{"formula": "ScCuIn", "sg": "P63/mmc", "xc": "r2SCAN", "density [g/cm³]": 6.611, "mean nearest-neighbour distance [Å]": 2.749, "lattice parameter along the a axis [Å]": 4.500, "lattice parameter c [Å]": 6.397, "Sc-site bond length averaged over the 14 nearest neighbours [Å]": 3.072}
{"formula": "Fe2Mn2Ni", "sg": "No. 107", "case": "+0.5% strain applied along the [001] axis", "xc": "SevenNet-0 (machine-learned potential)", "softest optical mode frequency at q = 0 (negative if unstable) [cm-1]": 126.7}
{"formula": "AsBiMo", "sg": "No. 36", "xc": "HISS", "mean atomic volume [Å3/atom]": 20.1}
{"formula": "BiBr2CdCl4In", "sg": "No. 5", "xc": "r2SCAN", "effective mass of electrons [m_e]": 0.99}
{"formula": "MoNbTa4", "sg": "No. 38", "xc": "MACE-MPA-0 (machine-learned potential)", "mean atomic volume [Å3/atom]": 17.8}
{"formula": "Al2B2GaP5", "sg": "No. 8", "xc": "PBEsol", "remark": "doubtful: the gap is so narrow that the bands may be inverted", "effective mass of electrons [m_e]": 0.32}
{"formula": "AlBN2", "sg": "No. 8", "case": "ε_biax = +1% in the (010) plane, all other strains zero", "xc": "r2SCAN+rVV10", "energy relative to the unstrained structure [meV/atom]": 2.640, "mean in-plane normal stress in the tension-positive convention [GPa]": 5.258}
{"formula": "C3Mo2Ti2", "sg": "No. 12", "xc": "MACE-MPA-0 (machine-learned potential)", "softest optical mode frequency at q = 0 (negative if unstable) [cm-1]": 159.7}
{"formula": "HK2RbTe", "sg": "No. 123", "xc": "MACE-MPA-0 (machine-learned potential)", "bulk modulus B_0 [GPa]": 18}
{"formula": "purple plague (AuAl2)", "case": "-1% isotropic strain within the (111) plane", "xc": "HSEsol+SOC", "electronic DOS in a window of about ±0.2 eV centered on the Fermi energy [states/eV per atom]": 0.251, "average band velocity magnitude at E_F [10⁵ m/s]": 11.63, "energy relative to the unstrained structure [meV/atom]": 1.375, "mean in-plane normal stress in the tension-positive convention [GPa]": -1.585}
{"formula": "GaTi3", "sg": "No. 223", "xc": "PBEsol", "formation enthalpy [eV per atom]": -0.35}
{"formula": "HfIn3Ti2", "sg": "No. 164", "xc": "rev-vdW-DF2", "remark": "doubtful: it includes the strain energy of another functional's geometry", "formation enthalpy [eV per atom]": -0.01}
{"formula": "AlGa2N2Sb", "sg": "No. 156", "xc": "PBEsol", "remark": "doubtful: the cell is unstable against strain in DFT", "elastic stiffness constant C11 [GPa]": 197.9, "elastic stiffness constant C12 [GPa]": 94.38, "elastic stiffness constant C13 [GPa]": 16.79, "elastic stiffness constant C33 [GPa]": 53.84, "elastic stiffness constant C44 [GPa]": -29.56}
{"formula": "BaAlGaB2O7", "sg": "R3", "xc": "PBEsol", "mean clamped-ion dielectric constant": 2.629, "orientationally averaged refractive index in the long-wavelength limit": 1.621, "Δn (n_e − n_o)": -0.072}
{"formula": "Cs2Pd2RbS4Tl", "sg": "No. 8", "case": "sheared by +3.38% between the [001] and [010] axes", "xc": "PBEsol", "remark": "doubtful", "static k value": 15.2}
{"formula": "LaN2Ni2Sr", "sg": "No. 115", "xc": "PET-OMat-S (machine-learned potential)", "mean atomic volume [Å3/atom]": 16.8}